Computed values

Crystal; System; Theory; Displacement of the most displaced slab atom as the departing AlF clears the surface [Å]
initially bare Al(111), then modified (added F: 7.3 per nm²); recoil ejection of AlF from the surface, kick along the outward normal to the group AlF as a whole, which has 3 Al-F bonds to the surface and whose Al lies 1.58 Å below the highest atom, 0.83 nm² cell at 0 K, one trajectory after a recoil of 9.413 eV; r2SCAN molecular dynamics; 1.43